Calculated properties

cubic RbF(100) covered by cubic YH2(110)
functional: r2SCAN+rVV10
minimum distance across the interface d_min: 2.27 angstrom
interfacial dipole shift: 1.91 eV

Rh contact to 4H-SiC(000-1)
functional: r²SCAN
interfacial energy γ: -0.32 J/m2